DFT results

SiHI<sub>2</sub> on Ni/Si-terminated NiSi(111) with 1.7 preadsorbed CH<sub>2</sub>CHCH<sub>2</sub> per nm², 1.16 nm² cell / RPBE//rev-vdW-DF2 (remark: the same calculation in rev-vdW-DF2 missed its lab check on clean surfaces; an adsorbed state may be short-lived) / formation energy relative to HI(g), SiH<sub>4</sub>(g) and H<sub>2</sub>(g) -1.52 eV / change in adsorption energy relative to the clean surface (positive = weaker binding) 0.15 eV
OH adsorbed on Al/Co-terminated CoAl(110) precovered with 13.2 O per nm², 0.91 nm² cell / optB88-vdW//rev-vdW-DF2 (remark: the same calculation in rev-vdW-DF2 missed its lab check on clean surfaces; the surface itself rearranges; the layer rearranges into a higher form than its reference, and a lower one may exist; an adsorbed state may be short-lived; may include a further rebuilding of the surface) / formation energy ΔE<sub>f</sub> with respect to gaseous H<sub>2</sub>O and H<sub>2</sub> -1.84 eV / change in adsorption energy relative to the clean surface (positive = weaker binding) -0.91 eV